Computed values

monoclinic Ni8Ir2Fe (space group No. 12), (001)-oriented surface, t_film = 10.9 Å
functional: DFT-HSE06
remark: doubtful: the run may have ended in a false, metastable or unconverged electronic or spin state
work function φ: 4.3 eV

Cd2Zn3S4Se (space group Imm2), (100) surface, 7.9 Å film
functional: DFT-HSE06
EA: 3.6 eV

cubic ZnFe4W (space group No. 216), neutral Fe vacancy, 24 atoms/cell
functional: HISS
density of states within about 0.4 eV of the Fermi energy: 0.238 states/eV per atom
spin polarisation in the vicinity of the Fermi level: 22.53 %
total spin magnetic moment of the cell: 36.01 μB
highest spin magnetic moment among all atomic sites: 3.175 μB

rhombohedral Ni3Pt2Co2 (space group No. 166), (11-20)-oriented surface, t_film = 5.2 Å
functional: DFT-r2SCAN
mean NN distance: 2.406 Å
z_max − z_min of the slab's atomic positions: 4.092 Å
shortest interatomic distance: 2.343 Å

hexagonal NiZrMg14 (space group No. 187)
functional: optB88-vdW
density of states within about 0.4 eV of the Fermi energy: 0.496 states/eV per atom

orthorhombic VLiF4 (space group No. 65)
functional: PBEsol+SOC
magnetic moment per atom: 0.3 μB per atom

Ga2O3 (space group R3m), Si substituting for Ga (5-fold site), 1 in 14
functional: TM
remark: doubtful: it includes the strain energy of another functional's geometry
substitution energy E_sub: -1.2 eV

rhombohedral strontium digermanide (space group No. 166), neutral Ge vacancy (site 1 of 2), supercell of 24 atoms, under germanium-rich conditions
functional: DFT-PBEsol
remark: doubtful
defect formation energy: 2.0 eV